{"formula": "In4BPSb4", "sg": "R3m", "xc": "MS-B86bl", "remark": "doubtful: it includes the strain energy of another functional's geometry", "energy of formation [eV per atom]": 0.29}
{"formula": "SnSi3CGe3", "sg": "R3m", "xc": "r²SCAN", "density of states within about 0.2 eV of the Fermi level [states/eV per atom]": 0.025}
{"formula": "SrCaNI", "sg": "P6_3mc", "xc": "GW (G₀W₀@HSE06)", "calculated smallest direct gap [eV]": 3.603}
{"formula": "MgBiO3 (magnesium bismuth oxide)", "sg": "R3", "xc": "MACE-MPA-0+D3(BJ) (machine-learned potential)", "energy of formation [eV per atom]": -1.90}
{"formula": "MgCdHg2S4 (magnesium cadmium mercury sulfide)", "sg": "I-42m", "xc": "WC", "calculated band gap [eV]": 0.62}
{"formula": "ZrGa2Al intermetallic", "sg": "I-4m2", "xc": "HSE06", "bulk modulus [GPa]": 110}
{"formula": "KBr2Cl", "sg": "R-3m", "xc": "r²SCAN", "energy of formation [eV per atom]": -1.06}
{"formula": "Hf3SnO8 (hafnium tin oxide)", "sg": "I-42m", "xc": "DD-RSH-CAM", "calculated band gap [eV]": 6.67}
{"formula": "Sr4SnSe5", "sg": "R-3m", "xc": "HSE06", "density [g/cm³]": 4.739, "mean distance to the nearest neighbour [Å]": 3.112, "lattice constant a [Å]": 4.407, "lattice constant c [Å]": 53.99, "mean distance from the Se site to its 6 nearest neighbours [Å]": 3.117}
{"formula": "Y2SbTe", "sg": "P4/mmm", "xc": "PBEsol", "resistivity times mean free path, ρλ (mean over directions) [10⁻¹⁶ Ω m²]": 19.36, "resistivity times mean free path, ρλ (in the basal plane) [10⁻¹⁶ Ω m²]": 19.25, "resistivity times mean free path, ρλ (along c) [10⁻¹⁶ Ω m²]": 19.58, "Poisson's ratio (Hill average)": 0.266, "longitudinal speed of sound in a polycrystal [km/s]": 4.347, "transverse speed of sound in a polycrystal [km/s]": 2.454}
{"formula": "Cd3Mn2SeTe4", "sg": "I-4m2", "case": "same cell size and shape as Cd3Zn2SeTe4", "xc": "r²SCAN", "remark": "without LO-TO splitting", "top optical phonon [cm⁻¹]": 212}
{"formula": "GaAl3BAs5", "sg": "R3m", "xc": "PBEsol", "remark": "without LO-TO splitting", "top optical phonon [cm⁻¹]": 632}
{"formula": "Cs2NiPdCoS4", "sg": "C2/m", "xc": "HSE06", "net moment [μB per atom]": 0.11}
{"formula": "V2Cr3 intermetallic", "sg": "I4/mmm", "case": "(110) plane strained biaxially by +0.5%", "xc": "r²SCAN", "lattice constant a [Å]": 2.878, "lattice constant c [Å]": 14.53, "density [g/cm³]": 7.118, "mean distance to the nearest neighbour [Å]": 2.466, "shortest distance from Cr to its first shell of neighbours [Å]": 2.433, "longest distance from Cr to its first shell of neighbours [Å]": 2.544}
{"formula": "AlIn3AsSb3", "sg": "Pmm2", "xc": "r²SCAN+D4", "remark": "doubtful: the gap is so narrow that the bands may be inverted", "hole mass (harmonic mean over directions) [m_e]": 0.307}
{"formula": "BaSn2 intermetallic", "sg": "P-3m1", "xc": "PBEsol", "calculated band gap [eV]": 0.00}